Calculated properties

[r2SCAN] TaVMo (P4/nmm, tetragonal): average DOS within approximately ±0.2 eV of the Fermi level = 1.045 states/eV per atom
[r2SCAN+rVV10] PbSnSe2 (R3m, rhombohedral), 2D form, 2-layer: mean NN distance = 2.799 angstrom, distance between the outermost atomic planes = 13.68 angstrom, mean interlayer distance = 8.242 angstrom
[BEEF-vdW] Fe2Co3Pd3 (P-4m2, tetragonal), rhodium atom occupying a cobalt lattice site (Rh_Co) (next to 2 Co, 4 Fe and 6 Pd), on 1 of 12 sublattice sites: average DOS within approximately ±0.4 eV of the Fermi level = 0.821 states/eV per atom, spin polarisation in the vicinity of the Fermi level = -58.12 %, total spin magnetic moment of the cell = 46.4 μ_B, maximum spin magnetic moment on a single atom = 3.026 μ_B
[r2SCAN] trirutile Ta2VO6, molybdenum atom occupying a tantalum lattice site (Mo_Ta), on 1 of 8 sublattice sites (remark: not the ground state): total spin magnetic moment of the cell = 11 μ_B, maximum spin magnetic moment on a single atom = 2.094 μ_B
[PBEsol] LiMgFeO3 (C2, monoclinic), tin atom occupying an iron lattice site (Sn_Fe), on 1 of 8 sublattice sites (remark: doubtful: the moment doesn't fit the electron count, so bands are partly filled on this k-mesh): total spin magnetic moment of the cell = 4.495 μ_B, maximum spin magnetic moment on a single atom = 3.749 μ_B
[HISS+SOC] TlCdAsBr6 (P312, trigonal), (11-20) slab, 13.9 Å thick film: computed VBM–CBM gap = 3.9 eV
[HISS] PdCrO4 (I4_1md, tetragonal), (100) slab, 9.5 Å thick film (remark: doubtful: it includes the strain energy of another functional's geometry): γ_surf = 1.1 J m⁻²
[HSE06] InAl5As6 (C2, monoclinic) (remark: doubtful): me* = 0.32 m_e
[r2SCAN+SOC] Mg9In2Al (P4/mmm), Cd substituting for Mg (site 1 of 4), 1 in 36 (remark: doubtful: it includes the strain energy of another functional's geometry): substitution energy E_sub = -0.1 eV
[HSE06] Hf4CoAg (P4/mmm, tetragonal), (110) slab, 8.9 Å thick film (remark: doubtful: it includes the strain energy of another functional's geometry): γ_surf = 2.0 J m⁻²
[r2SCAN] MgNb2Ir2 (P4/mbm, tetragonal), tungsten atom occupying a niobium lattice site (W_Nb), on 1 of 12 sublattice sites: substitution energy E_sub = 1.0 eV
[r2SCAN] WIrO6 (Fm-3m, cubic), niobium atom occupying a tungsten lattice site (Nb_W), on 1 of 4 sublattice sites: lattice parameter a = 7.554 angstrom, average distance from the dopant site to its 6 nearest neighbors = 1.940 angstrom, volume change per atom = 0.912 %